First-principles data

r²SCAN gives MnLiSe₂ (P3̄m1, trigonal) an E_form of -1.01 eV/atom.